Computed values

* α-cristobalite-type SiO2(101) with 4.9 CH3/nm² attached to surface silicon atoms, surface C atom (bonded to 3 H, and to O of the adsorbate; 1.4 Å above the adsorbate-free surface's top heavy atom) beside reacted O3 (turned into CH3O3 (with CH3 from the slab, on Si)), at a coverage of 0.61/nm²: r²SCAN ΔSCF on r²SCAN+rVV10 geometries (remark: its lab check passed, but had no case like this; other products may be lower) core-level C 1s binding energy (from the vacuum level of the adsorbate-free surface, calibrated to one measured line) 291.71 eV